Simulation summary

Q: What does r²SCAN+rVV10 give for ScIn3Se6 in R3m?
A: The mean atomic volume is 27 Å3/atom.

Task: estimate the r2SCAN result for tetragonal WZrNiN<sub>4</sub> in I4/mcm.
Answer: mean atomic volume 11 Å3/atom